First-principles data

- t-Hf₀.₅Zr₀.₅O₂ (space group P42/nmc) with 3.12% Ca on cation sites, 1.56% compensating V_O and 1.56% uncompensated V_O, each per O site, fully relaxed Zr₁₆Hf₁₅CaO₆₂ supercell, one special quasi-random structure: r2SCAN+rVV10 (remark: this method missed its lab check; functionals disagree widely) mean static permittivity (at fixed strain) 56.1, lowest principal static permittivity (at fixed strain) 19.9, middle principal static permittivity (at fixed strain) 61.0, highest principal static permittivity (at fixed strain) 87.5
- polar orthorhombic (Pca21) HfO₂ with Ho on 18.8% of the cation sites and compensating vacancies on 4.69% of the O sites, fully relaxed Hf₂₆Ho₆O₆₁ supercell, one special quasi-random structure: PBEsol (remark: the polar phase is strongly distorted) mean static permittivity (at fixed strain) 27.4, static permittivity along the long axis a (at fixed strain) 22.3, static permittivity along b (at fixed strain) 25.6, static permittivity along the polar axis c (at fixed strain) 34.3
- t-phase (P42/nmc) Hf₀.₅Zr₀.₅O₂ with Gd and Ge dopants on 6.25% and 3.12% of the cation sites and compensating vacancies on 1.56% of the O sublattice, fully relaxed Zr₁₅Hf₁₄Gd₂GeO₆₃ supercell, one special quasi-random structure: LDA (remark: the same calculation in r2SCAN+rVV10 missed its lab check) mean static permittivity (at fixed strain) 33.5, lowest principal static permittivity (at fixed strain) 22.7, middle principal static permittivity (at fixed strain) 36.4, highest principal static permittivity (at fixed strain) 41.5
- polar orthorhombic (Pca21) Hf0.5Zr0.5O2 with Gd on 12.5% of the cation sites, Si on 6.25% of the cation sites and compensating vacancies on 3.12% of the O sites, stress-free, one quasi-random Hf13Zr13Gd4Si2O62 cell: HSE06 (remark: the polar phase is strongly distorted; a more distorted form of the stress-free polar phase is lower) mean static permittivity (at fixed strain) 25.8, static permittivity along the long axis a (at fixed strain) 20.8, static permittivity along b (at fixed strain) 25.8, static permittivity along the polar axis c (at fixed strain) 30.9
- P42/nmc Hf₀.₅Zr₀.₅O₂ with 3.12% of the anion sites occupied by N and 3.12% by F, fully relaxed Hf₁₆Zr₁₆O₆₀N₂F₂ supercell, one special quasi-random structure: LDA (remark: the same calculation in r2SCAN+rVV10 missed its lab check; the tetragonal cell is distorted, and is tetragonal only on average) mean static permittivity (at fixed strain) 37.0, lowest principal static permittivity (at fixed strain) 20.7, middle principal static permittivity (at fixed strain) 41.6, highest principal static permittivity (at fixed strain) 48.6
- t-phase ZrO₂ (P42/nmc) doped with 3.12% Y (cation-site basis) and 1.56% H (anion-site basis), fully relaxed Zr₃₁YO₆₃H supercell, one special quasi-random structure: r2SCAN+rVV10 (remark: this method missed its lab check) mean static permittivity (at fixed strain) 47.6, lowest principal static permittivity (at fixed strain) 18.5, middle principal static permittivity (at fixed strain) 62.0, highest principal static permittivity (at fixed strain) 62.1
- perovskite (BaZrO₃)_8 cell with 1 H inserted interstitially and Al occupying 1 of the Zr positions, lowest-energy config. found, stress = 0, SG P1, pseudocubic a ≤ b ≤ c, single domain, 0 K, const. strain: LDA (remark: the same calculation in r2SCAN+rVV10 missed its lab check; a very soft mode makes the permittivity uncertain along one axis; functionals disagree on whether it's polar; the cell is polar, so this may be a frozen ferroelectric's response) mean static permittivity 43.0, static permittivity along a 40.8, static permittivity along b 41.9, static permittivity along c 46.3
- polar orthorhombic (Pca21) Hf₀.₂₅Zr₀.₇₅O₂ with Al on 6.25% of the cation sites and compensating vacancies on 1.56% of the O sites, fully relaxed Zr₂₃Hf₇Al₂O₆₃ supercell, one special quasi-random structure: LDA mean static permittivity (at fixed strain) 28.1, static permittivity along the long axis a (at fixed strain) 21.0, static permittivity along b (at fixed strain) 26.8, static permittivity along the polar axis c (at fixed strain) 36.4
- polar orthorhombic (Pca21) Hf0.75Zr0.25O2 with Gd on 12.5% of the cation sites and compensating vacancies on 3.12% of the O sites, stress-free, one quasi-random Hf21Zr7Gd4O62 cell: r2SCAN+rVV10 mean static permittivity (at fixed strain) 22.9, static permittivity along the long axis a (at fixed strain) 19.9, static permittivity along b (at fixed strain) 23.2, static permittivity along the polar axis c (at fixed strain) 25.6
- polar orthorhombic (Pca21) Hf0.5Zr0.5O2 with K on 6.25% of the cation sites and compensating vacancies on 4.69% of the O sites, stress-free, one quasi-random Hf15Zr15K2O61 cell: r2SCAN+rVV10 (remark: a more distorted form of the stress-free polar phase is lower) mean static permittivity (at fixed strain) 22.2, static permittivity along the long axis a (at fixed strain) 20.0, static permittivity along b (at fixed strain) 22.6, static permittivity along the polar axis c (at fixed strain) 23.8
- perovskite-phase SrTiO₃ with Ba occupying 6 of the Sr sites and Hf occupying 6 of the Ti sites in 8 formula units, one SQS cell, no residual stress, Cm, pseudocubic axes a ≤ b ≤ c, single domain, 0 K, strain held fixed: r2SCAN+rVV10 with PBEsol's Born charges and ε∞ (remark: this method missed its lab check; the cell is polar, so this may be a frozen ferroelectric's response; omits the quantum motion that keeps real SrTiO3 non-polar) mean static permittivity 50.0, static permittivity along a 57.7, static permittivity along b 57.7, static permittivity along c 34.4
- La-doped monoclinic HfO₂ (P21/c) with La on 6.25% of cation sites and charge-compensating vacancies on 1.56% of O sites, εxx = εyy = +3% referred to the polar phase's (111) plane, this phase's own lowest-energy orientation, one SQS realization, Hf₃₀La₂O₆₃: r2SCAN (remark: not checked against measurements) mean static permittivity (at fixed strain) 19.9, static permittivity normal to the film (at fixed strain, with its long axis at about 55° to the film's normal, its twofold axis at about 55° to the film's normal and the normal within its obtuse angle) 19.7, mean optical permittivity 4.63, lowest principal static permittivity (at fixed strain) 16.5, middle principal static permittivity (at fixed strain) 20.2, highest principal static permittivity (at fixed strain) 23.0
- t-phase ZrO₂ (P42/nmc) doped with 6.25% Y (cation-site basis) and 3.12% Cl (anion-site basis), fully relaxed Zr₃₀Y₂O₆₂Cl₂ supercell, one special quasi-random structure: HSE06 (remark: the same calculation in r2SCAN+rVV10 missed its lab check; the tetragonal cell is distorted, and is tetragonal only on average; linear only in small fields) mean static permittivity (at fixed strain) 39.6, lowest principal static permittivity (at fixed strain) 20.9, middle principal static permittivity (at fixed strain) 45.4, highest principal static permittivity (at fixed strain) 52.4
- perovskite BaTiO3 with 1 Na for Ba and 1 Ta for Ti in 8 formula units, one quasi-random cell, stress-free, space group Cm, pseudocubic axes a ≤ b ≤ c, single domain at 0 K and fixed strain: PBEsol (remark: the same calculation in r2SCAN+rVV10 missed its lab check; the cell is polar, so this may be a frozen ferroelectric's response) mean static permittivity 59.5, static permittivity along a 60.5, static permittivity along b 60.5, static permittivity along c 57.4
- HfO₂:Sr,Ta (6.25 and 12.5 cat%, respectively) in the monoclinic P21/c phase, fully relaxed Hf₂₆Ta₄Sr₂O₆₄ supercell, one special quasi-random structure: PBEsol mean static permittivity (at fixed strain) 19.6, lowest principal static permittivity (at fixed strain) 15.7, middle principal static permittivity (at fixed strain) 20.7, highest principal static permittivity (at fixed strain) 22.5
- Hf₀.₅Zr₀.₅O₂:Ga,P (9.38 and 9.38 cat%, respectively) in the monoclinic P21/c phase, fully relaxed Hf₁₃Zr₁₃Ga₃P₃O₆₄ supercell, one special quasi-random structure: PBEsol mean static permittivity (at fixed strain) 18.7, lowest principal static permittivity (at fixed strain) 16.2, middle principal static permittivity (at fixed strain) 18.0, highest principal static permittivity (at fixed strain) 22.1
- rock-salt MgO with 2 Ti for Mg and 2 Mg vacancies in 16 formula units, lowest arrangement found, stress-free, space group C2/m, pseudocubic axes a ≤ b ≤ c, single domain at 0 K and fixed strain: LDA (remark: the same calculation in r2SCAN+rVV10 missed its lab check; r2SCAN+rVV10 misses the rise in permittivity seen in real (Be,Mg)O films) mean static permittivity 15.0, static permittivity along a 17.7, static permittivity along b 15.5, static permittivity along c 11.8
- tetragonal polymorph of ZrO₂ (P42/nmc) with 6.25% of its cation sites taken by Mg and 12.5% by Ta, fully relaxed Zr₂₆Ta₄Mg₂O₆₄ supercell, one special quasi-random structure: HSE06 (remark: the same calculation in r2SCAN+rVV10 missed its lab check; the tetragonal cell is distorted, and is tetragonal only on average) mean static permittivity (at fixed strain) 49.4, lowest principal static permittivity (at fixed strain) 19.5, middle principal static permittivity (at fixed strain) 56.6, highest principal static permittivity (at fixed strain) 72.0
- Ca₄Hf₃O₁₀ (Ruddlesden-Popper), film with 0% biaxial strain in the (001) plane, P21/c symmetry, ideal Ruddlesden-Popper frame with a ≤ b, single-domain state at constant strain and 0 K: LDA (remark: not checked against measurements; the Ruddlesden-Popper cell can't hold tilts that may lower it) mean static permittivity 23.4, static permittivity normal to the film 23.6, static permittivity along a 23.3, static permittivity along b 23.3, static permittivity along c 23.5
- perovskite NaTaO3, (001) film at +2% biaxial strain, space group P1, pseudocubic axes a ≤ b, single domain at 0 K and fixed strain: r2SCAN+rVV10 with PBEsol's Born charges and ε∞ (remark: this method missed its lab check; the cell is polar, so this may be a frozen ferroelectric's response; its force constants are noisier than usual; the soft mode is very sensitive to the pseudopotentials) mean static permittivity 316, static permittivity normal to the film 70.3, static permittivity along a 129, static permittivity along b 750, static permittivity along c 70.4
- polar orthorhombic (Pca21) Hf₀.₅Zr₀.₅O₂ with N on 3.12% of the anion sites and compensating vacancies on 1.56% of the O sites, (111) film, in-plane biaxial strain -2%, a single quasi-random Hf₁₆Zr₁₆O₆₁N₂ configuration: LDA (remark: not checked against measurements) mean static permittivity (at fixed strain) 22.1, static permittivity normal to the film (at fixed strain) 23.1, mean optical permittivity 5.43, static permittivity along the long axis a (at fixed strain) 19.3, static permittivity along b (at fixed strain) 23.2, static permittivity along the polar axis c (at fixed strain) 23.6
- t-phase ZrO₂ (P42/nmc) doped with 3.12% Sc (cation-site basis) and 1.56% H (anion-site basis), fully relaxed Zr₃₁ScO₆₃H supercell, one special quasi-random structure: PBEsol (remark: the same calculation in r2SCAN+rVV10 missed its lab check) mean static permittivity (at fixed strain) 50.0, lowest principal static permittivity (at fixed strain) 19.9, middle principal static permittivity (at fixed strain) 63.4, highest principal static permittivity (at fixed strain) 66.7
- m-HfO₂ (space group P21/c) with substitutional Y at 6.25% of cation sites and H at 3.12% of anion sites, fully relaxed Hf₃₀Y₂O₆₂H₂ supercell, one special quasi-random structure: HSE06 mean static permittivity (at fixed strain) 16.6, lowest principal static permittivity (at fixed strain) 14.2, middle principal static permittivity (at fixed strain) 17.2, highest principal static permittivity (at fixed strain) 18.6
- perovskite-phase SrZrO₃ with Zn occupying 1 of the Zr sites and La occupying 2 of the Sr sites in 8 formula units, lowest-energy config. found, stress = 0, SG P1, pseudocubic a ≤ b ≤ c, single domain, 0 K, const. strain: PBEsol (remark: the same calculation in r2SCAN+rVV10 missed its lab check; the cell is polar, so this may be a frozen ferroelectric's response) mean static permittivity 34.8, static permittivity along a 35.8, static permittivity along b 33.9, static permittivity along c 34.6
- rutile-type TiO₂–GeO₂ superlattice with (101) interfaces, single-domain P21/c phase at 0 K, repeating sequence of 2 and 2 cation layers, strain clamped at the stress-free state, undistorted rutile axes: LDA (remark: the same calculation in r2SCAN+rVV10 missed its lab check; undoped rutile TiO2 comes out much too soft) mean static permittivity 30.1, static permittivity normal to the layers 23.4, static permittivity along a 28.8, static permittivity along b 37.3, static permittivity along c 24.2
- tetragonal polymorph of Hf₀.₅Zr₀.₅O₂ (P42/nmc) with 6.25% of its cation sites taken by Sr and 6.25% by W, fully relaxed Hf₁₄Zr₁₄Sr₂W₂O₆₄ supercell, one special quasi-random structure: HSE06 (remark: the same calculation in r2SCAN+rVV10 missed its lab check; the tetragonal cell is distorted, and is tetragonal only on average; functionals disagree widely) mean static permittivity (at fixed strain) 51.3, lowest principal static permittivity (at fixed strain) 20.2, middle principal static permittivity (at fixed strain) 44.8, highest principal static permittivity (at fixed strain) 88.8
- Se-substituted polar orthorhombic Hf₀.₅Zr₀.₅O₂ (Pca2_1) with Se on 6.25% of the anion sites, fully relaxed Hf₁₆Zr₁₆O₆₀Se₄ supercell, one special quasi-random structure: LDA mean static permittivity (at fixed strain) 26.6, static permittivity along the long axis a (at fixed strain) 23.1, static permittivity along b (at fixed strain) 26.2, static permittivity along the polar axis c (at fixed strain) 30.5
- monoclinic (P21/c) HfO2 with Ba on 6.25% of the cation sites and W on 6.25% of the cation sites, stress-free, one quasi-random Hf28Ba2W2O64 cell: HSE06 mean static permittivity (at fixed strain) 22.1, lowest principal static permittivity (at fixed strain) 17.3, middle principal static permittivity (at fixed strain) 21.6, highest principal static permittivity (at fixed strain) 27.5
- Eu-doped monoclinic HfO₂ (P21/c) with Eu on 18.8% of cation sites and charge-compensating vacancies on 4.69% of O sites, fully relaxed Hf₂₆Eu₆O₆₁ supercell, one special quasi-random structure: PBEsol mean static permittivity (at fixed strain) 18.0, lowest principal static permittivity (at fixed strain) 15.9, middle principal static permittivity (at fixed strain) 18.6, highest principal static permittivity (at fixed strain) 19.6
- monoclinic (P21/c) HfO2 with Na on 6.25% of the cation sites and compensating vacancies on 4.69% of the O sites, stress-free, one quasi-random Hf30Na2O61 cell: LDA mean static permittivity (at fixed strain) 16.5, lowest principal static permittivity (at fixed strain) 14.1, middle principal static permittivity (at fixed strain) 17.3, highest principal static permittivity (at fixed strain) 18.1
- monoclinic (P21/c) ZrO2 with Mg on 6.25% of the cation sites and Mo on 6.25% of the cation sites, stress-free, one quasi-random Zr28Mg2Mo2O64 cell: HSE06 mean static permittivity (at fixed strain) 21.4, lowest principal static permittivity (at fixed strain) 16.9, middle principal static permittivity (at fixed strain) 22.8, highest principal static permittivity (at fixed strain) 24.5
- perovskite BaTiO₃ supercell of 8 formula units with 1 Ba replaced by La and another 1 by Na, lowest-energy configuration found, relaxed at zero stress, space group Cm, pseudocubic axes a ≤ b ≤ c, single domain, clamped, 0 K: LDA (remark: the same calculation in r2SCAN+rVV10 missed its lab check; functionals disagree over twofold along one direction; the cell is polar, so this may be a frozen ferroelectric's response) mean static permittivity 189, static permittivity along a 306, static permittivity along b 130, static permittivity along c 130